fluorinated monoclinic HfO2(-111) surface at a F coverage of 18.3 nm⁻², ligand transfer F* + TiCl4 → Cl* + TiFCl3, which hands Cl to a top Hf atom (originally bonded to 5 F and 3 O; already with 2 Cl in place of as many F; already 2.8 Å from its original site), 1.31 nm^2 surface supercell by HSE06-D3(BJ)//r2SCAN+rVV10 (remark: r2SCAN+rVV10 missed its lab check on barriers; a higher saddle may lie on the way; a ligand has nearly transferred in the adsorbed state; a lower path may exist; the barrier may be largely the molecule's release from another site; the starting surface has a lower form; the surface is metastable, as it has a lower form) => activation barrier (from the adsorbed state) 1.54 eV
the reaction SiHCl3* → SiCl3* + H* on Si-terminated CoSi2(111) precovered with 3.4 (EtCp) per nm², 1.49 nm² cell by harmonic transition-state theory on rev-vdW-DF2 (remark: this method missed its lab check on clean surfaces' barriers; the layer has a lower arrangement that the search missed; the barrier may be too high, as the path starts above the reactants' lowest state; the layer rearranges into a higher form than its reference, and a lower one may exist; the barrier may be too low, as DFT didn't follow the whole path; may be too fast, as any rise to the separated fragments isn't counted) => log10 of the forward rate constant in s⁻¹ (200 °C) -10.7, log10 of the forward rate constant in s⁻¹ (300 °C) -6.7, log10 of the forward rate constant in s⁻¹ (400 °C) -3.8, log10 of the reaction probability per collision from the gas (300 °C, if the layer doesn't block it) -19.4
amorphous Ga2O3 (a-Ga2O3), O atom (bonded to 3 Ga; 3.23 Å from the defect) at an O vacancy holding one H (charge -1; as H on metal; the missing O was bonded to 3 Ga; nearest metals Ga at 1.4 Å, Ga at 1.7 Å, Ga at 2.1 Å, Ga at 3.1 Å and Ga at 3.5 Å) by r²SCAN (remark: such values missed their lab check; a learned potential made the glass; metals trap two of the electrons) => quadrupole coupling C_Q of ¹⁷O 5.84 MHz, field-gradient asymmetry η 0.55
monoclinic Al₇BN₈ in Cm, Er replacing B, an ordered alloy by r²SCAN (remark: this charge state isn't settled; may be far off, from a poor partition) => Bader charge of the Er atom (defect charge -2) 1.90 e
zinc-blende InP in F-43m, P on In's site next to P on In's site, charge -2, C1 symmetry, local vibrational mode: the 5th highest of 10 found about its light atoms by r²SCAN (remark: further local modes may be missing) => share of the mode's kinetic energy (on a P 2.25 Å from the defect's P) 0.34, share of the mode's kinetic energy (on the other of the defect's two P) 0.24, share of the mode's kinetic energy (on a P 2.23 Å from the defect's P) 0.14, share of the mode's kinetic energy (on a P 2.17 Å from the defect's P) 0.08, share of the mode's kinetic energy (on a P 2.22 Å from the defect's P) 0.07, share of the mode's kinetic energy (on one of the defect's two P) 0.07
N(CH3)2 ligand dissociation Ti(N(CH3)2)4* → Ti(N(CH3)2)3* + N(CH3)2* on the Si-terminated (111) surface of C54 TiSi2 at an I precoverage of 5.5 nm⁻², cell cross-section 1.82 nm^2 by rev-vdW-DF2 (remark: the barrier may be too high, as the path starts above the reactants' lowest state; the layer rearranges into a higher form than its reference, and a lower one may exist) => Ti-N distance in the transition state (breaking bond) 3.21 Å, magnitude of the transition state's imaginary frequency (rigid slab) 16 cm-1, net Bader charge on the adsorbate in the transition state -0.06 e, zero-point correction to the forward barrier 0.11 eV
β-Si3N4(0001) (NH2: 6.0 nm⁻², NH: 6.0 nm⁻²), band of the antisymmetric Si-N stretch of N bonded to Hf and two Si (one mode per cell) at the reacting site after the step N-H* + N-HfCl3* → (N)2HfCl2* + HCl (earlier: HfCl4 binds at N-H and loses Cl as HCl), supercell cross-section 1.5 nm² by r2SCAN+rVV10 (remark: the product may have lower forms) => mean length of the stretching bonds 1.685 Å, Cartesian force constant between the bond's two atoms (along the bond) 21.6 eV/Å²
the gas-phase protolysis HfCl4 + (CH3)3CNH2 → Hf((CH3)3CNH)Cl3 + HCl by r2SCAN-D4//ωB97X-D3(BJ) (remark: the same calculation in ωB97M-V missed its lab check on transition metals' reaction enthalpies) => reaction enthalpy at 298 K 65.5 kJ/mol
non-crystalline In–Ga–Zn oxide with [In]:[Ga]:[Zn] = 1:4:1, O atom (bonded to 1 In and 3 Ga; to 3 Ga without the defect; 2.98 Å from the defect) at an O vacancy (charge +2; the missing O was bonded to 1 In and 3 Ga; nearest metals Ga at 2.1 Å, Ga at 2.2 Å, Ga at 2.3 Å, In at 2.5 Å and Ga at 3.1 Å) by HSE06 on r2SCAN geometries (remark: such values missed their lab check; a learned potential made the glass; includes a lasting rearrangement of the glass) => quadrupole coupling C_Q of ¹⁷O 3.56 MHz
amorphous Ga-Zn oxide (Ga:Zn = 1:5), Zn atom (neighbours O at 1.89, 1.97 and 2.12 Å; H at 1.62 Å; nearest metal Zn at 2.77 Å; 1.62 Å from the defect) at interstitial H (charge -1; as H on metal; nearest metals Zn at 1.6 Å, Zn at 1.8 Å, Zn at 3.0 Å, Zn at 3.0 Å and Zn at 3.2 Å) by LAK on r2SCAN geometries (remark: such values missed their lab check; a learned potential made the glass; usually not the lowest form at this charge) => quadrupole coupling C_Q of ⁶⁷Zn 40.5 MHz, field-gradient asymmetry η 0.30
wurtzite ZnO alloyed with Li and Ga at 16.7% and 16.7% of the cation sites, respectively, fully relaxed Zn32Li8Ga8O48 supercell, one special quasi-random structure by r2SCAN+rVV10 => effective coordination number of O 3.8, mean bond length of O 1.937 Å
α-cristobalite SiO2(101) slab with single (Q3) silanols at a coverage of 4.9 nm⁻², Sb atom (in C2H5OSb; bonded to O, and to O of the surface) of the adsorbed product of the step O-Sb(OEt)2* + H → O-Sb(OEt)* + EtOH (earlier: Sb(OEt)3 binds at O-H and loses OEt as EtOH), surface coverage 0.61 nm⁻² by r2SCAN on r2SCAN+rVV10 geometries (remark: the product may have lower forms; less sure, as electrons probably drifted into a level that the hole pulls down) => Bader charge of Sb (with the core hole, counting its charge) 1.76 e, local spin moment of Sb (with the core hole) 0.42 μB, adsorbate's gain of Bader electrons with the core hole (which overstates the charge transfer) 0.25